Simulation summary

formula & symmetry & case & theory & result & experiment \\
\hline
Li4IrO4 & P2/m & - & r2SCAN meta-GGA & ρ$_{calc}$ 5.55 g/cm^3; E$_{compound}$ − E$_{competing}$ phases 98 meV atom⁻¹; cohesive energy 4.36 eV/atom; DOS at E$_F$ 0.22 per eV per atom & - \\
RbRuBrF$_5$ & #11 & - & r²SCAN+rVV10 & ρ$_{calc}$ 4.08 g/cm^3; cohesive energy 3.79 eV/atom & - \\
Sr$_3$Mn$_2$Sb$_2$Te$_2$ & #160 & - & r2SCAN meta-GGA & ρ$_{calc}$ 4.93 g/cm^3; E$_{compound}$ − E$_{competing}$ phases 41 meV atom⁻¹; cohesive energy 3.63 eV/atom & - \\
TiWC2 & P63/mmc & - & r2SCAN meta-GGA & ρ$_{calc}$ 10.50 g/cm^3; E$_{compound}$ − E$_{competing}$ phases -9 meV atom⁻¹; cohesive energy 7.57 eV/atom; DOS at E$_F$ 0.09 per eV per atom & - \\
Na$_2$Ba$_2$V$_3$F$_{12}$ & #147 & - & r²SCAN+U & ρ$_{calc}$ 4.17 g/cm^3 & - \\
Sr$_4$Zn$_2$Sn$_3$N$_8$ & #164 & - & r2SCAN meta-GGA & ρ$_{calc}$ 6.56 g/cm^3; cohesive energy 3.83 eV/atom & - \\
RuBe$_2$ & #194 & - & r2SCAN meta-GGA & ρ$_{calc}$ 6.97 g/cm^3; cohesive energy 4.97 eV/atom; DOS at E$_F$ 0.61 per eV per atom & - \\
ordered Cs$_{0.5}$Rb$_{0.5}$Te & #26 & - & r²SCAN+rVV10 & ρ$_{calc}$ 4.74 g/cm^3; E$_{compound}$ − E$_{competing}$ phases 9 meV atom⁻¹; cohesive energy 2.71 eV/atom & - \\
Ti$_3$W$_{15}$In$_2$ & #123 & treated as non-magnetic & r2SCAN meta-GGA & ρ$_{calc}$ 15.77 g/cm^3; cohesive energy 6.97 eV/atom; DOS at E$_F$ 0.46 per eV per atom & - \\
TiNi6Al & P-6m2 & - & r2SCAN meta-GGA & ρ$_{calc}$ 7.91 g/cm^3; E$_{compound}$ − E$_{competing}$ phases 59 meV atom⁻¹; cohesive energy 4.92 eV/atom; DOS at E$_F$ 0.78 per eV per atom & - \\
La$_2$TeI$_2$ & #166 & - & r²SCAN+D4 & ρ$_{calc}$ 5.58 g/cm^3; E$_{compound}$ − E$_{competing}$ phases -8 meV atom⁻¹; DOS at E$_F$ 0.51 per eV per atom & - \\
BeCN$_2$ & #119 & - & GGA-PBE & ρ$_{calc}$ 2.11 g/cm^3; E$_{compound}$ − E$_{competing}$ phases 11 meV atom⁻¹; cohesive energy 5.97 eV/atom & - \\
Ta$_2$MoSe$_6$ & #8 & - & r²SCAN+rVV10 & ρ$_{calc}$ 7.98 g/cm^3; E$_{compound}$ − E$_{competing}$ phases 17 meV atom⁻¹; cohesive energy 5.18 eV/atom; DOS at E$_F$ 0.62 per eV per atom & - \\
Ge2S3Br2 & P-3 & - & r²SCAN+D4 & ρ$_{calc}$ 3.23 g/cm^3; E$_{compound}$ − E$_{competing}$ phases 0 meV atom⁻¹ & Ge2S3Br2 (triclinic, P-1): density 3.36 g/cm³ (calculated from X-ray cell) \\
LiOsGe & #62 & - & r2SCAN meta-GGA & ρ$_{calc}$ 9.53 g/cm^3; E$_{compound}$ − E$_{competing}$ phases 140 meV atom⁻¹; cohesive energy 4.59 eV/atom; DOS at E$_F$ 0.48 per eV per atom & - \\
LiO2 & R-3m & - & r2SCAN meta-GGA & ρ$_{calc}$ 2.40 g/cm^3; E$_{compound}$ − E$_{competing}$ phases 41 meV atom⁻¹; cohesive energy 3.41 eV/atom; DOS at E$_F$ 0.27 per eV per atom & - \\
CsIF$_6$ & #148 & - & GGA-PBE & ρ$_{calc}$ 3.57 g/cm^3; cohesive energy 3.09 eV/atom & - \\
MnNb2O6 & Pbcn & - & r²SCAN+U & ρ$_{calc}$ 5.26 g/cm^3; E$_{compound}$ − E$_{competing}$ phases -59 meV atom⁻¹ & density 5.27 g/cm³ (columbite, X-ray density) \\
MnUOTe & #129 & - & r²SCAN+rVV10 & ρ$_{calc}$ 9.66 g/cm^3; E$_{compound}$ − E$_{competing}$ phases 94 meV atom⁻¹; cohesive energy 5.43 eV/atom; DOS at E$_F$ 0.37 per eV per atom & - \\
AgHgSI & Pmma & - & r²SCAN+rVV10 & ρ$_{calc}$ 6.76 g/cm^3; E$_{compound}$ − E$_{competing}$ phases -9 meV atom⁻¹; cohesive energy 2.38 eV/atom & AgHgSI (high-temperature orthorhombic): density 6.67 g/cm³ (directly measured density) \\
CsMn$_2$AsPo & #107 & - & r²SCAN+rVV10 & ρ$_{calc}$ 5.91 g/cm^3; E$_{compound}$ − E$_{competing}$ phases -5 meV atom⁻¹; cohesive energy 3.32 eV/atom & - \\
NaPb2GdTe4 & I4/mmm & - & r²SCAN+rVV10 & ρ$_{calc}$ 6.97 g/cm^3; E$_{compound}$ − E$_{competing}$ phases 28 meV atom⁻¹; cohesive energy 3.70 eV/atom & - \\
LuCo$_4$B & #191 & - & GGA-PBE & ρ$_{calc}$ 9.66 g/cm^3; E$_{compound}$ − E$_{competing}$ phases 25 meV atom⁻¹; cohesive energy 5.40 eV/atom; DOS at E$_F$ 1.32 per eV per atom & - \\
BeSiO$_3$ & #166 & - & r2SCAN meta-GGA & ρ$_{calc}$ 2.68 g/cm^3; cohesive energy 6.36 eV/atom & - \\
NeFe$_2$F$_6$ & #225 & - & r²SCAN+U & ρ$_{calc}$ 3.53 g/cm^3; E$_{compound}$ − E$_{competing}$ phases 17 meV atom⁻¹ & - \\
Y$_2$Te$_3$ & #62 & - & r²SCAN+rVV10 & ρ$_{calc}$ 6.16 g/cm^3; E$_{compound}$ − E$_{competing}$ phases 30 meV atom⁻¹; cohesive energy 4.89 eV/atom & - \\
WO$_2$Cl & #44 & - & r2SCAN meta-GGA & ρ$_{calc}$ 5.74 g/cm^3; E$_{compound}$ − E$_{competing}$ phases 91 meV atom⁻¹; cohesive energy 5.56 eV/atom & - \\
rock-salt EuO & - & - & r²SCAN+rVV10 & ρ$_{calc}$ 8.82 g/cm^3; cohesive energy 5.74 eV/atom; DOS at E$_F$ 0.51 per eV per atom & density 8122 kg/m³, or 8.122 g/cm³ (B1 (NaCl)) \\
MgReO$_3$ & #161 & - & r2SCAN meta-GGA & ρ$_{calc}$ 8.03 g/cm^3; E$_{compound}$ − E$_{competing}$ phases 121 meV atom⁻¹; cohesive energy 5.61 eV/atom & - \\
Ag$_3$Co$_2$F$_7$ & #2 & - & r²SCAN+U & ρ$_{calc}$ 6.05 g/cm^3 & - \\
Ba$_2$CoFeO$_6$ & #164 & - & r²SCAN+U & ρ$_{calc}$ 6.05 g/cm^3; E$_{compound}$ − E$_{competing}$ phases 0 meV atom⁻¹ & - \\
(HClO)(BrClO) & P21 & - & r²SCAN+D4 & ρ$_{calc}$ 2.25 g/cm^3; E$_{compound}$ − E$_{competing}$ phases 250 meV atom⁻¹ & - \\